{"formula": "Mo1 Nb1 V1", "sg": "P3m1, trigonal", "xc": "HSE06", "energy of formation [eV/atom]": -0.05}
{"formula": "Hf2CrN", "sg": "Immm", "case": "on the lattice of Hf2TiN", "xc": "r²SCAN", "net moment [μB/atom]": 0.56}